Computed values

Task: estimate the r2SCAN meta-GGA result for the (110) surface of TiV2N in P4/nmm.
Answer: surface energy σ 2.19 J m-2

Q: What does r2SCAN meta-GGA give for the (101) surface of Ag2 Cd1 S1 Se3 Si1 in #1 (remark: perhaps lowered by a distortion)?
A: The surface energy σ is 0.37 J m-2.

Task: estimate the r²SCAN+rVV10 result for the (10-14) surface of Ga3 Te1 in #166.
Answer: surface energy σ 0.43 J m-2

Q: What does r2SCAN meta-GGA give for the (221) surface of Ga1 O1 Sc3 in #221 (remark: perhaps lowered by a distortion)?
A: The surface energy σ is 1.45 J m-2.

Task: estimate the r²SCAN+rVV10 result for the (001) surface of Ga4 Se7 Sr1 in #7.
Answer: surface energy σ 0.48 J m-2

Q: What does r2SCAN meta-GGA give for the (110) surface of InP3O9 in Cc (remark: may be polar)?
A: The surface energy σ is 1.00 J m-2.

Q: What does r2SCAN meta-GGA give for the (10-12) surface of Al2 Pr1 Si2 in #164?
A: The surface energy σ is 0.91 J m-2.

Q: What does r2SCAN meta-GGA give for the (11-20) surface of stillwellite-type PbBPO5?
A: The surface energy σ is 0.47 J m-2.

Task: estimate the GGA-PBEsol result for the (211) surface of La3 Mg1 N1 in #221.
Answer: surface energy σ 0.96 J m-2

Task: estimate the r2SCAN meta-GGA result for the (10-14) surface of B2 Ba1 O6 Zr1 in #167.
Answer: surface energy σ 0.72 J m-2

Q: What does r2SCAN meta-GGA give for the (221) surface of Fe4 Ni3 in #2?
A: The surface energy σ is 2.29 J m-2.

Task: estimate the r2SCAN meta-GGA result for the (11-20) surface of Hf1 Ta1 W3 Zr1 in #160.
Answer: surface energy σ 3.00 J m-2

Q: What does r²SCAN+rVV10 give for the (103) surface of Se3 Sn2 Tl1 in #71?
A: The surface energy σ is 0.33 J m-2.

Q: What does r²SCAN+rVV10 give for the (121) surface of Ga4 Sb2 Se1 Sn1 in #82?
A: The surface energy σ is 0.67 J m-2.

Q: What does r²SCAN+rVV10 give for the (001) surface of BiAlTeCl4 in I-4?
A: The surface energy σ is 0.18 J m-2.

Q: What does r²SCAN+rVV10 give for the (100) surface of Ag1 Ge1 In1 S4 in #82?
A: The surface energy σ is 0.56 J m-2.